Calculated properties

* Al1 Mg1 Pd1 (Pnma): GGA-PBE mass density 5.11 g/cm^3, formation energy ΔE_cp relative to the most competing phases 3 meV atom⁻¹, cohesion energy 3.52 eV per atom, total density of states (TDOS) at E_F 0.38 per eV per atom
* B2 Ni1 Ta1 (Pnma): r²SCAN mass density 11.43 g/cm^3, formation energy ΔE_cp relative to the most competing phases -50 meV atom⁻¹, total density of states (TDOS) at E_F 0.21 per eV per atom [experimental value: B2 Ni1 Ta1 (phase not stated): density = 10.1 g/cm³]
* Ca1 F6 Te1 (P1): r²SCAN mass density 3.91 g/cm^3, formation energy ΔE_cp relative to the most competing phases 31 meV atom⁻¹, cohesion energy 4.16 eV per atom
* hafnium disulphide (Fd-3m): r2SCAN+rVV10 mass density 5.93 g/cm^3, formation energy ΔE_cp relative to the most competing phases 9 meV atom⁻¹, cohesion energy 6.08 eV per atom [experimental value: HfS2 (hexagonal, P-3m1): density = 6.03 g/cm³ (theoretical density)]
* Li7 Sn3 (P21/m): r²SCAN mass density 3.69 g/cm^3, formation energy ΔE_cp relative to the most competing phases -2 meV atom⁻¹, cohesion energy 2.51 eV per atom, total density of states (TDOS) at E_F 0.16 per eV per atom [experimental value: density = 3.72 g/cm³ (monoclinic, directly measured density)]
* B2 F7 Ga1 (P1): r2SCAN+rVV10 mass density 2.83 g/cm^3, formation energy ΔE_cp relative to the most competing phases 24 meV atom⁻¹, cohesion energy 4.97 eV per atom
* InZrCl4F (C2/m): r2SCAN+rVV10 mass density 3.04 g/cm^3, formation energy ΔE_cp relative to the most competing phases 67 meV atom⁻¹, cohesion energy 4.25 eV per atom
* zirconium trichloride (P63/mcm): r2SCAN+rVV10 mass density 3.13 g/cm^3 [experimental value: ZrCl3 (phase not stated): density = 3.05 g/cm³]
* yttrium dioxymonocyanamide (P-3m1): r2SCAN+rVV10 mass density 4.30 g/cm^3, formation energy ΔE_cp relative to the most competing phases -65 meV atom⁻¹, cohesion energy 6.97 eV per atom
* Hg1 Sr3 (Cmcm): r²SCAN mass density 4.31 g/cm^3, cohesion energy 1.76 eV per atom
* Cd4 La2 O2 Rh3 (I4/mmm): r²SCAN mass density 8.22 g/cm^3, formation energy ΔE_cp relative to the most competing phases 285 meV atom⁻¹, cohesion energy 4.17 eV per atom, total density of states (TDOS) at E_F 0.42 per eV per atom
* Br6 O1 Si2 (R-3): r2SCAN+D4 mass density 2.99 g/cm^3, formation energy ΔE_cp relative to the most competing phases 40 meV atom⁻¹
* Al3 Pd2 Pr1 (P6/mmm): r²SCAN mass density 6.59 g/cm^3, formation energy ΔE_cp relative to the most competing phases -44 meV atom⁻¹, total density of states (TDOS) at E_F 0.42 per eV per atom
* Nb6 Te1 Zn1 (Pm-3): r²SCAN mass density 8.78 g/cm^3, formation energy ΔE_cp relative to the most competing phases 45 meV atom⁻¹, cohesion energy 5.42 eV per atom, total density of states (TDOS) at E_F 1.15 per eV per atom
* Bi1 Li1 Pd1 (F-43m): r²SCAN mass density 8.45 g/cm^3, formation energy ΔE_cp relative to the most competing phases 49 meV atom⁻¹, cohesion energy 3.07 eV per atom, total density of states (TDOS) at E_F 0.46 per eV per atom
* Al4 Bi2 O9 (Pbam): r²SCAN mass density 6.22 g/cm^3, formation energy ΔE_cp relative to the most competing phases -26 meV atom⁻¹, cohesion energy 5.62 eV per atom [experimental value: density = 6.12 g/cm³]
* calcium orthovanadate (C2/m): r²SCAN mass density 3.46 g/cm^3, formation energy ΔE_cp relative to the most competing phases 0 meV atom⁻¹, cohesion energy 6.02 eV per atom [experimental value: Ca3V2O8 (R3c): density = 3.177 g/cm³ (X-ray density)]
* strontium perrhenate (P21/c): r²SCAN mass density 4.84 g/cm^3, formation energy ΔE_cp relative to the most competing phases -195 meV atom⁻¹, cohesion energy 5.80 eV per atom [experimental value: SrRe2O8 (phase not stated): density = 4.95 g/cm³]
* Na1 Pd2 Si2 (I4/mmm): r²SCAN mass density 5.75 g/cm^3, formation energy ΔE_cp relative to the most competing phases 23 meV atom⁻¹, cohesion energy 4.22 eV per atom, total density of states (TDOS) at E_F 0.38 per eV per atom
* H2 Rh2 Zn1 (I4/mmm): r²SCAN mass density 9.69 g/cm^3, formation energy ΔE_cp relative to the most competing phases 2 meV atom⁻¹, cohesion energy 3.58 eV per atom, total density of states (TDOS) at E_F 0.37 per eV per atom
* Sb1 Se1 Y1 (P4/nmm): r²SCAN mass density 6.30 g/cm^3, formation energy ΔE_cp relative to the most competing phases 5 meV atom⁻¹, cohesion energy 4.59 eV per atom, total density of states (TDOS) at E_F 0.07 per eV per atom
* Br4 F3 Ge2 In1 (P-6m2): rev-vdW-DF2 mass density 4.10 g/cm^3, total density of states (TDOS) at E_F 0.201 per eV per atom
* MoO2(OH) (P1): r2SCAN+rVV10 mass density 4.61 g/cm^3, cohesion energy 5.10 eV per atom
* ScCdP8 (P-1): GGA-PBEsol mass density 3.46 g/cm^3, total density of states (TDOS) at E_F 0.25 per eV per atom